According to transition-state theory on RPBE//r2SCAN+rVV10, the reaction O-HfCl3* + H2O → O-HfCl2(OH)* + HCl (co-reactant's ligand exchange; following O-H* + HfCl4 → O-HfCl3* + HCl; the grafted Hf is bonded to two O and one OH of the surface) on amorphous Ta$_2$O$_5$ with an areal OH density of 4.7 groups/nm² (lateral cell area of 1.27 nm²) (remark: r2SCAN+rVV10 missed its lab check on barriers; a lower path may exist; one patch of a glass that a learned potential made; other bonds change too; the barrier may be largely the molecule's release from another site; the products lie above the transition state) has a log10 r (r in s⁻¹ per free site), from the gas phase at 1 Torr and 100 °C of -1.6, a log10 r (r in s⁻¹ per free site), from the gas phase at 1 Torr and 200 °C of -0.8, a log10 r (r in s⁻¹ per free site), from the gas phase at 1 Torr and 300 °C of -0.3, a log10 r (r in s⁻¹ per free site), from the gas phase at 1 Torr and 400 °C of 0.2, a log10 of the rate coefficient in s⁻¹ for crossing the barrier out of the adsorbed state at 100 °C of 4.9 and a log10 of the rate coefficient in s⁻¹ for crossing the barrier out of the adsorbed state at 200 °C of 6.6.

According to transition-state theory on ωB97M-V//r2SCAN+rVV10 with a CCSD(T) cluster correction, the reaction AsH3(g) → AsH2* + H* (dissociative adsorption) at the two atoms of one dimer (bare Ge and bare Ge) on H/Si(001)-(2×1), H-covered everywhere but the reaction site (lateral cell area of 2.36 nm²) (remark: r2SCAN+rVV10 missed its lab check on barriers) has a log10 r (r in s⁻¹ per free site), from the gas phase at 1 Torr and 400 °C of 2.2, a log10 r (r in s⁻¹ per free site), from the gas phase at 1 Torr and 600 °C of 2.3, a log10 r (r in s⁻¹ per free site), from the gas phase at 1 Torr and 800 °C of 2.4, a log10 r (r in s⁻¹ per free site), from the gas phase at 1 Torr and 1000 °C of 2.5, a log10 of the rate coefficient in s⁻¹ for crossing the barrier out of the adsorbed state at 400 °C of 7.2 and a log10 of the rate coefficient in s⁻¹ for crossing the barrier out of the adsorbed state at 600 °C of 8.3.

According to transition-state theory on RPBE//r2SCAN+rVV10, the reaction O-Hf(OMe)3* + H2S → O-Hf(OMe)2(SH)* + MeOH (co-reactant's ligand exchange; following O-H* + Hf(OMe)4 → O-Hf(OMe)3* + MeOH; the grafted Hf is bonded to one O and one OH of the surface) on α-cristobalite SiO2(101) with 4.9 single silanols per nm² (1.63 nm² cell) (remark: r2SCAN+rVV10 missed its lab check on barriers; the products lie above the transition state) has a log10 r (r in s⁻¹ per free site), from the gas phase at 1 Torr and 100 °C of -2.8, a log10 r (r in s⁻¹ per free site), from the gas phase at 1 Torr and 200 °C of -1.8, a log10 r (r in s⁻¹ per free site), from the gas phase at 1 Torr and 300 °C of -1.2 and a log10 r (r in s⁻¹ per free site), from the gas phase at 1 Torr and 400 °C of -0.7.

At the transition-state theory on rev-vdW-DF2//r2SCAN+rVV10 level, the reaction BCl3(g) → BCl2* + Cl* (dissociative adsorption) at two bonded surface atoms (bare Si and bare Si) on Si(110) surface with all other surface sites capped by H (lateral cell area of 1.25 nm²) (remark: r2SCAN+rVV10 missed its lab check on barriers; a barrierless path may exist) shows a log10 r (r in s⁻¹ per free site), from the gas phase at 1 Torr and 400 °C of 3.7, a log10 r (r in s⁻¹ per free site), from the gas phase at 1 Torr and 600 °C of 3.4, a log10 r (r in s⁻¹ per free site), from the gas phase at 1 Torr and 800 °C of 3.2 and a log10 r (r in s⁻¹ per free site), from the gas phase at 1 Torr and 1000 °C of 3.1.